DFT results

We ran r2SCAN meta-GGA on Mg_Al at the Σ3 (112)[1-10] STGB in CsCl-type RuAl (solute replacing Al at 1.4 Å from the GB plane, coverage of 1 atom per 0.87 nm²) (remark: not checked against measurements; the host has moments that may be an artifact) and found that its energy change on moving the solute from a substitutional site in bulk RuAl to the segregation site is -0.34 eV.
We ran r2SCAN meta-GGA on Cu substituting for Ru at the metastable form of the coincidence interface of RuAl(110) with O-terminated α-quartz SiO2(0001) (area per solute 1.26 nm², supercell with 10:6 surface cells, rotation angle 0°, in-plane strains in SiO2 of 1.1% and -1%) (remark: not checked against measurements; an idealized interface, with no sites tried inside the SiO2; the partner has distorted; the clean interface may be only metastable; the host has moments that may be an artifact; the interface was relaxed in a higher electronic state; the solute relaxes over 1 Å off that site) and found that its segregation energy at the most stable site, relative to a substitutional site in bulk RuAl (negative = favorable segregation) is -1.18 eV.
We ran r2SCAN meta-GGA on Al occupying Ru sites at the coincidence-lattice interface of RuAl(110) against N-terminated TiN(111) (antisite replacing Ru, d = 0.6 Å from the interface plane, antisite density 1/1.64 nm⁻², coincidence cell 13:21, twist 11.3°, ε(TiN) = 1.7%, -1.2%) (remark: not checked against measurements; an idealized interface, with no sites tried inside the TiN) and found that its energy change on moving the solute from a substitutional site in bulk RuAl to the segregation site is -1.16 eV.